Relaxed structures from a DFT study of Ga on Al's site at the 1/2⟨110⟩ 60° dislocation in Al (Fm-3m)

They can include metastable forms and reference structures, such as a clean host or a free molecule. Learned potentials proposed many of the starting structures, and made any amorphous part.

The defect in the dipole's cell (Al629Ga), relaxed in PBEsol with the first 423 atoms held:
630
Lattice="43.3893 0 -0.7098 1.2841 27.7781 0.7352 0 0 8.5178" pbc="T T T"
Al 25.912 0.876 -0.267
Al 20.826 1.059 -0.305
Al 42.283 10.453 -0.291
Al 39.009 12.646 -0.262
Al 30.989 0.85 -0.162
Al 27.617 3.15 -0.191
Al 22.583 3.271 -0.233
Al 24.313 5.518 -0.17
Al 40.767 8.048 -0.192
Al 37.442 10.248 -0.186
Al 36.067 0.99 -0.058
Al 32.639 3.179 -0.118
Al 37.671 3.33 -0.068
Al 29.294 5.449 -0.14
Al 34.268 5.519 -0.109
Al 39.254 5.678 -0.104
Al 35.867 7.873 -0.133
Al 41.154 1.187 -0.003
Al 42.734 3.523 -0.03
Al 2.209 8.272 0.344
Al 3.698 10.674 0.251
Al 0.896 5.864 0.652
Al 35.736 26.431 0.666
Al 2.873 1.386 0.794
Al 4.491 3.717 0.83
Al 39.265 24.295 0.781
Al 44.328 24.488 0.819
Al 40.845 26.63 0.753
Al 41.233 19.77 0.943
Al 42.745 22.14 0.854
Al 8.019 1.49 0.991
Al 42.991 15.171 1.014
Al 39.718 17.365 1.043
Al 23.372 0.953 1.127
Al 18.273 1.177 1.109
Al 13.153 1.408 1.09
Al 9.747 3.768 1.118
Al 6.125 5.994 1.135
Al 41.42 12.756 1.096
Al 28.449 0.841 1.194
Al 25.104 3.194 1.203
Al 20.053 3.373 1.179
Al 14.944 3.61 1.175
Al 21.814 5.596 1.242
Al 43.195 8.152 1.166
Al 39.868 10.345 1.187
Al 33.527 0.907 1.316
Al 30.129 3.143 1.265
Al 35.153 3.246 1.332
Al 26.805 5.466 1.262
Al 31.78 5.468 1.298
Al 36.758 5.592 1.316
Al 16.768 5.804 1.251
Al 41.759 5.77 1.322
Al 11.492 6.012 1.274
Al 18.676 8.045 1.302
Al 38.322 7.954 1.264
Al 13.914 8.303 1.338
Al 38.609 1.086 1.392
Al 40.196 3.424 1.367
Al 9.278 8.399 1.398
Al 15.6 10.571 1.396
Al 10.841 10.766 1.463
Al 12.485 13.056 1.479
Al 14.131 15.335 1.505
Al 9.285 15.421 1.545
Al 15.8 17.611 1.541
Al 2.543 26.828 1.519
Al 4.59 8.361 1.597
Al 6.091 10.733 1.584
Al 7.673 13.087 1.55
Al 4.438 15.35 1.617
Al 1.169 17.57 1.647
Al 6.042 17.709 1.586
Al 10.927 17.733 1.557
Al 2.744 19.945 1.594
Al 12.593 20.028 1.586
Al 7.667 20.05 1.58
Al 4.342 22.299 1.57
Al 14.298 22.302 1.631
Al 9.317 22.37 1.6
Al 5.97 24.639 1.578
Al 7.621 26.969 1.622
Al 2.851 12.971 1.67
Al 16.026 24.549 1.694
Al 10.992 24.67 1.651
Al 12.698 26.944 1.728
Al 1.298 10.569 1.763
Al 17.784 26.762 1.766
Al 1.9 3.621 2.147
Al 38.295 26.529 2.14
Al 0.314 1.288 2.159
Al 3.465 5.945 2.217
Al 36.709 24.197 2.152
Al 41.802 24.394 2.223
Al 43.389 26.731 2.198
Al 5.437 1.463 2.298
Al 43.678 19.864 2.326
Al 40.24 22.048 2.268
Al 7.12 3.751 2.441
Al 43.83 12.869 2.449
Al 42.132 17.473 2.403
Al 20.826 1.059 2.534
Al 15.714 1.298 2.523
Al 10.59 1.477 2.476
Al 42.283 10.453 2.548
Al 40.58 15.061 2.495
Al 25.912 0.876 2.572
Al 27.617 3.15 2.649
Al 22.583 3.271 2.606
Al 17.508 3.488 2.596
Al 12.357 3.721 2.583
Al 40.767 8.048 2.648
Al 39.009 12.646 2.577
Al 30.989 0.85 2.677
Al 32.639 3.179 2.722
Al 29.294 5.449 2.7
Al 24.312 5.518 2.669
Al 34.268 5.519 2.73
Al 19.304 5.694 2.663
Al 39.254 5.678 2.736
Al 14.176 5.92 2.684
Al 8.78 6.023 2.666
Al 35.867 7.873 2.706
Al 16.274 8.166 2.736
Al 37.442 10.248 2.653
Al 36.067 0.99 2.781
Al 41.154 1.187 2.837
Al 37.671 3.33 2.771
Al 42.734 3.523 2.809
Al 11.592 8.408 2.785
Al 17.988 10.436 2.791
Al 13.221 10.698 2.846
Al 6.946 8.365 2.88
Al 8.466 10.761 2.934
Al 14.886 12.964 2.875
Al 10.078 13.096 2.929
Al 16.541 15.235 2.907
Al 11.711 15.399 2.942
Al 5.264 13.044 3.023
Al 6.861 15.402 2.995
Al 3.602 17.651 3.031
Al 8.484 17.739 2.988
Al 13.367 17.689 2.969
Al 5.204 20.01 3.003
Al 15.051 19.967 3.008
Al 10.131 20.057 3.002
Al 1.852 22.226 2.984
Al 6.83 22.35 3.002
Al 11.806 22.353 3.037
Al 3.457 24.572 2.968
Al 8.481 24.676 3.034
Al 5.082 26.911 2.983
Al 3.698 10.674 3.091
Al 2.017 15.271 3.087
Al 16.796 22.224 3.058
Al 18.557 24.448 3.121
Al 13.506 24.626 3.097
Al 10.161 26.978 3.105
Al 2.209 8.272 3.184
Al 20.337 26.644 3.191
Al 15.237 26.868 3.173
Al 0.896 5.864 3.491
Al 35.736 26.431 3.505
Al 2.873 1.386 3.633
Al 39.265 24.295 3.62
Al 40.845 26.63 3.592
Al 4.491 3.717 3.669
Al 42.745 22.14 3.694
Al 44.328 24.488 3.658
Al 8.019 1.49 3.83
Al 41.233 19.77 3.782
Al 18.273 1.177 3.948
Al 13.153 1.408 3.929
Al 41.42 12.756 3.935
Al 42.991 15.171 3.853
Al 39.718 17.365 3.882
Al 28.449 0.841 4.033
Al 23.372 0.953 3.966
Al 25.104 3.194 4.042
Al 20.053 3.373 4.018
Al 14.944 3.61 4.014
Al 9.747 3.768 3.958
Al 6.125 5.994 3.974
Al 43.195 8.152 4.005
Al 39.868 10.345 4.027
Al 30.129 3.143 4.105
Al 26.805 5.466 4.102
Al 31.78 5.468 4.137
Al 21.814 5.596 4.082
Al 16.768 5.804 4.09
Al 11.492 6.012 4.114
Al 18.676 8.045 4.142
Al 38.322 7.954 4.104
Al 33.527 0.907 4.155
Al 38.609 1.086 4.231
Al 35.153 3.246 4.171
Al 40.196 3.424 4.206
Al 36.758 5.592 4.155
Al 41.759 5.77 4.161
Al 13.914 8.303 4.177
Al 9.278 8.399 4.238
Al 15.6 10.571 4.235
Al 10.841 10.766 4.302
Al 12.485 13.056 4.318
Al 14.131 15.335 4.344
Al 4.59 8.361 4.436
Al 6.091 10.733 4.423
Al 7.673 13.087 4.389
Al 9.285 15.421 4.384
Al 15.8 17.611 4.38
Al 6.042 17.709 4.425
Al 10.927 17.733 4.397
Al 2.744 19.945 4.433
Al 12.593 20.028 4.425
Al 7.667 20.05 4.419
Al 4.342 22.299 4.409
Al 9.317 22.37 4.44
Al 5.97 24.639 4.417
Al 2.543 26.828 4.358
Al 2.851 12.971 4.509
Al 4.438 15.35 4.456
Al 1.169 17.57 4.487
Al 14.298 22.302 4.47
Al 16.026 24.549 4.533
Al 10.992 24.67 4.49
Al 7.621 26.969 4.461
Al 1.298 10.569 4.602
Al 17.784 26.762 4.605
Al 12.698 26.944 4.567
Al 0.314 1.288 4.998
Al 1.9 3.621 4.986
Al 36.709 24.197 4.991
Al 38.295 26.529 4.98
Al 43.389 26.731 5.037
Al 5.437 1.463 5.137
Al 3.465 5.945 5.056
Al 40.24 22.048 5.107
Al 41.802 24.394 5.062
Al 42.132 17.473 5.243
Al 43.678 19.864 5.165
Al 10.59 1.477 5.316
Al 7.12 3.751 5.281
Al 43.83 12.869 5.289
Al 40.58 15.061 5.334
Al 25.912 0.876 5.411
Al 20.826 1.059 5.374
Al 15.714 1.298 5.362
Al 22.583 3.271 5.445
Al 17.508 3.488 5.436
Al 12.357 3.721 5.422
Al 42.283 10.453 5.387
Al 39.009 12.646 5.417
Al 30.989 0.85 5.516
Al 27.617 3.15 5.488
Al 29.294 5.449 5.539
Al 24.312 5.518 5.508
Al 19.304 5.694 5.502
Al 14.176 5.92 5.523
Al 8.78 6.023 5.506
Al 35.867 7.873 5.545
Al 40.767 8.048 5.487
Al 37.442 10.248 5.493
Al 36.067 0.99 5.62
Al 32.639 3.179 5.561
Al 37.671 3.33 5.61
Al 42.734 3.523 5.648
Al 34.268 5.519 5.57
Al 39.254 5.678 5.575
Al 16.274 8.166 5.576
Al 11.592 8.408 5.624
Al 17.988 10.436 5.63
Al 41.154 1.187 5.676
Al 6.946 8.365 5.72
Al 13.221 10.698 5.685
Al 14.886 12.964 5.714
Al 16.541 15.235 5.746
Al 8.466 10.761 5.773
Al 10.078 13.096 5.768
Al 6.861 15.402 5.835
Al 11.711 15.399 5.781
Al 8.484 17.739 5.827
Al 13.367 17.689 5.809
Al 5.204 20.01 5.842
Al 15.051 19.967 5.847
Al 10.131 20.057 5.841
Al 1.852 22.226 5.823
Al 6.83 22.35 5.841
Al 3.457 24.572 5.807
Al 5.082 26.911 5.823
Al 3.698 10.674 5.93
Al 5.264 13.044 5.863
Al 2.017 15.271 5.926
Al 3.602 17.651 5.871
Al 16.796 22.224 5.897
Al 11.806 22.353 5.877
Al 13.506 24.626 5.936
Al 8.481 24.676 5.873
Al 10.161 26.978 5.945
Al 2.209 8.272 6.023
Al 18.557 24.448 5.96
Al 20.337 26.644 6.031
Al 15.237 26.868 6.012
Al 0.896 5.864 6.33
Al 35.736 26.431 6.344
Al 40.845 26.63 6.432
Al 2.873 1.386 6.472
Al 4.491 3.717 6.508
Al 42.745 22.14 6.533
Al 39.265 24.295 6.459
Al 44.328 24.488 6.497
Al 41.233 19.77 6.622
Al 8.019 1.49 6.669
Al 42.991 15.171 6.692
Al 39.718 17.365 6.722
Al 23.372 0.953 6.806
Al 18.273 1.177 6.787
Al 13.153 1.408 6.769
Al 9.747 3.768 6.797
Al 6.125 5.994 6.814
Al 43.195 8.152 6.845
Al 41.42 12.756 6.775
Al 28.449 0.841 6.873
Al 30.129 3.143 6.944
Al 25.104 3.194 6.882
Al 20.053 3.373 6.858
Al 14.944 3.61 6.853
Al 26.805 5.466 6.941
Al 21.814 5.596 6.921
Al 16.768 5.804 6.929
Al 38.322 7.954 6.943
Al 39.868 10.345 6.866
Al 33.527 0.907 6.995
Al 35.153 3.246 7.01
Al 40.196 3.424 7.046
Al 31.78 5.468 6.976
Al 36.758 5.592 6.995
Al 41.759 5.77 7
Al 11.493 6.012 6.953
Al 18.676 8.045 6.981
Al 13.914 8.303 7.016
Al 38.609 1.086 7.071
Al 9.278 8.399 7.077
Al 15.6 10.571 7.074
Al 10.841 10.766 7.142
Al 7.673 13.087 7.228
Al 12.485 13.056 7.157
Al 14.131 15.335 7.183
Al 9.285 15.421 7.223
Al 15.8 17.611 7.219
Al 10.927 17.733 7.236
Al 4.342 22.299 7.248
Al 2.543 26.828 7.197
Al 4.59 8.361 7.275
Al 6.091 10.733 7.262
Al 2.851 12.971 7.348
Al 4.438 15.35 7.295
Al 1.169 17.57 7.326
Al 6.042 17.709 7.265
Al 2.744 19.945 7.273
Al 12.593 20.028 7.264
Al 7.667 20.05 7.258
Al 14.298 22.302 7.31
Al 9.317 22.37 7.279
Al 5.97 24.639 7.256
Al 10.992 24.67 7.33
Al 7.621 26.969 7.301
Al 1.298 10.569 7.442
Al 16.026 24.549 7.372
Al 17.784 26.762 7.445
Al 12.698 26.944 7.406
Al 0.314 1.288 7.838
Al 1.9 3.621 7.826
Al 36.709 24.197 7.831
Al 38.295 26.529 7.819
Al 3.465 5.945 7.895
Al 40.24 22.048 7.947
Al 41.802 24.394 7.901
Al 43.389 26.731 7.876
Al 5.437 1.463 7.977
Al 43.678 19.864 8.005
Al 7.12 3.751 8.12
Al 43.83 12.869 8.128
Al 42.132 17.473 8.082
Al 15.714 1.298 8.202
Al 10.59 1.477 8.155
Al 40.58 15.061 8.174
Al 17.508 3.488 8.275
Al 12.357 3.721 8.262
Al 19.304 5.694 8.341
Al 8.78 6.023 8.345
Al 14.176 5.92 8.362
Al 16.274 8.166 8.415
Al 11.592 8.408 8.464
Al 17.988 10.436 8.47
Al 13.221 10.698 8.524
Al 6.946 8.365 8.559
Al 8.466 10.761 8.613
Al 14.886 12.964 8.553
Al 10.078 13.096 8.607
Al 16.541 15.235 8.586
Al 11.711 15.399 8.621
Al 13.367 17.689 8.648
Al 3.457 24.572 8.647
Al 5.264 13.044 8.702
Al 6.861 15.402 8.674
Al 3.602 17.651 8.71
Al 8.484 17.739 8.667
Al 5.204 20.01 8.681
Al 15.051 19.967 8.687
Al 10.131 20.057 8.68
Al 1.852 22.226 8.663
Al 16.796 22.224 8.737
Al 6.83 22.35 8.681
Al 11.806 22.353 8.716
Al 8.481 24.676 8.713
Al 5.082 26.911 8.662
Al 2.017 15.271 8.766
Al 18.557 24.448 8.8
Al 13.506 24.626 8.776
Al 10.161 26.978 8.784
Al 20.337 26.644 8.87
Al 15.237 26.868 8.852
Al 34.173 12.469 -0.155
Al 26.018 7.791 -0.125
Al 30.944 7.768 -0.119
Al 21.109 7.94 -0.125
Al 27.684 10.083 -0.097
Al 32.569 10.109 -0.125
Al 22.811 10.209 -0.08
Al 29.325 12.393 -0.084
Al 30.935 14.735 -0.089
Al 24.479 12.483 -0.044
Al 26.122 14.753 -0.016
Al 29.333 19.441 0.065
Al 27.123 21.809 0.187
Al 32.487 21.825 0.326
Al 28.863 24.055 0.343
Al 23.667 24.21 0.288
Al 25.457 26.414 0.372
Al 30.592 26.329 0.47
Al 34.119 24.101 0.63
Al 37.714 21.954 0.809
Al 38.171 14.949 1.142
Al 36.403 19.546 1.119
Al 36.594 12.547 1.214
Al 34.913 17.144 1.21
Al 28.48 7.761 1.299
Al 33.407 7.808 1.298
Al 23.559 7.853 1.292
Al 25.243 10.13 1.331
Al 30.128 10.078 1.312
Al 35.009 10.168 1.269
Al 31.749 12.418 1.304
Al 33.346 14.776 1.277
Al 20.392 10.314 1.353
Al 26.9 12.415 1.358
Al 22.07 12.585 1.394
Al 17.279 12.839 1.433
Al 28.535 14.713 1.373
Al 23.726 14.856 1.426
Al 30.14 17.058 1.372
Al 31.664 19.453 1.422
Al 18.939 15.113 1.469
Al 25.389 17.126 1.461
Al 20.624 17.385 1.51
Al 27.019 19.424 1.527
Al 22.34 19.654 1.565
Al 17.502 19.881 1.587
Al 29.833 21.802 1.638
Al 24.437 21.899 1.618
Al 19.307 22.127 1.639
Al 26.253 24.101 1.718
Al 21.103 24.333 1.704
Al 28.02 26.344 1.824
Al 22.895 26.523 1.778
Al 31.492 24.069 1.86
Al 33.173 26.356 2.001
Al 35.145 21.874 2.081
Al 38.806 19.665 2.426
Al 37.313 17.248 2.538
Al 35.76 14.848 2.631
Al 26.018 7.791 2.714
Al 30.944 7.769 2.72
Al 21.109 7.94 2.714
Al 27.684 10.085 2.743
Al 32.57 10.109 2.714
Al 34.173 12.469 2.683
Al 30.939 14.733 2.749
Al 32.521 17.087 2.717
Al 34.021 19.458 2.706
Al 22.811 10.21 2.76
Al 29.326 12.395 2.755
Al 24.481 12.486 2.796
Al 19.672 12.708 2.832
Al 26.128 14.767 2.82
Al 21.332 14.98 2.868
Al 27.768 17.056 2.851
Al 23.01 17.248 2.905
Al 18.22 17.507 2.948
Al 29.333 19.42 2.903
Al 24.695 19.519 2.968
Al 19.935 19.776 2.999
Al 27.118 21.814 3.029
Al 21.843 22.017 3.05
Al 23.666 24.211 3.126
Al 32.484 21.824 3.165
Al 28.864 24.054 3.183
Al 25.457 26.413 3.211
Al 30.592 26.329 3.309
Al 34.119 24.101 3.469
Al 37.713 21.954 3.648
Al 38.171 14.949 3.981
Al 34.914 17.144 4.05
Al 36.403 19.545 3.958
Al 28.481 7.762 4.138
Al 33.407 7.808 4.137
Al 23.559 7.853 4.131
Al 35.009 10.168 4.108
Al 31.751 12.416 4.144
Al 36.594 12.547 4.053
Al 33.348 14.775 4.116
Al 25.244 10.131 4.17
Al 30.128 10.078 4.151
Al 20.391 10.314 4.192
Al 26.901 12.421 4.197
Al 22.07 12.585 4.233
Al 28.536 14.719 4.208
Al 30.148 17.056 4.204
Al 17.279 12.84 4.272
Al 23.727 14.857 4.266
Al 18.94 15.113 4.308
Al 25.387 17.125 4.298
Al 20.623 17.385 4.35
Al 31.664 19.453 4.263
Al 27.019 19.417 4.36
Al 22.337 19.654 4.405
Al 17.502 19.881 4.426
Al 29.827 21.797 4.475
Al 24.432 21.902 4.458
Al 19.306 22.127 4.478
Al 21.102 24.333 4.544
Al 26.253 24.101 4.558
Al 22.895 26.523 4.617
Al 31.49 24.067 4.699
Al 28.02 26.344 4.663
Al 33.172 26.355 4.841
Al 35.145 21.873 4.92
Al 38.806 19.665 5.265
Al 37.313 17.248 5.378
Al 34.174 12.469 5.523
Al 35.76 14.848 5.471
Al 34.021 19.457 5.546
Al 26.018 7.791 5.553
Al 30.944 7.769 5.559
Al 21.109 7.94 5.553
Al 27.684 10.085 5.581
Al 32.57 10.109 5.553
Al 22.811 10.21 5.599
Al 29.327 12.395 5.594
Al 24.481 12.486 5.635
Al 30.94 14.731 5.588
Al 32.521 17.087 5.558
Al 19.672 12.708 5.671
Al 26.129 14.766 5.663
Al 21.332 14.981 5.707
Al 27.771 17.052 5.665
Al 23.011 17.249 5.747
Al 29.332 19.419 5.747
Al 18.22 17.507 5.787
Al 24.698 19.518 5.805
Al 19.935 19.776 5.839
Al 27.116 21.81 5.868
Al 21.843 22.017 5.89
Al 32.487 21.825 6.004
Al 28.862 24.054 6.021
Al 23.666 24.21 5.967
Al 30.591 26.329 6.148
Al 25.457 26.413 6.05
Al 34.119 24.101 6.308
Al 37.714 21.954 6.487
Al 38.171 14.949 6.821
Al 36.403 19.546 6.797
Al 35.009 10.168 6.948
Al 36.594 12.547 6.893
Al 34.913 17.144 6.89
Al 28.48 7.762 6.977
Al 33.407 7.808 6.976
Al 23.559 7.853 6.971
Al 25.243 10.13 7.009
Al 30.128 10.078 6.99
Al 20.391 10.314 7.032
Al 26.9 12.415 7.036
Al 31.75 12.418 6.984
Al 28.536 14.712 7.045
Al 33.346 14.776 6.957
Al 30.145 17.056 7.041
Al 22.07 12.585 7.071
Al 17.279 12.839 7.112
Al 23.725 14.856 7.106
Al 18.939 15.113 7.147
Al 25.391 17.121 7.133
Al 31.662 19.456 7.103
Al 20.624 17.385 7.189
Al 27.022 19.41 7.196
Al 22.34 19.653 7.245
Al 17.502 19.881 7.265
Al 29.836 21.805 7.311
Al 24.435 21.9 7.298
Al 19.307 22.127 7.317
Al 26.253 24.101 7.398
Al 21.103 24.333 7.383
Al 31.493 24.07 7.538
Al 28.02 26.345 7.503
Al 22.895 26.523 7.456
Al 33.174 26.356 7.68
Al 35.146 21.873 7.759
Al 38.806 19.665 8.104
Al 37.313 17.249 8.217
Al 35.76 14.848 8.31
Al 32.516 17.088 8.397
Al 34.021 19.457 8.385
Al 19.672 12.708 8.51
Al 21.331 14.98 8.547
Ga 27.772 17.044 8.519
Al 23.013 17.248 8.584
Al 18.22 17.507 8.626
Al 24.703 19.515 8.643
Al 19.936 19.776 8.678
Al 21.844 22.016 8.729
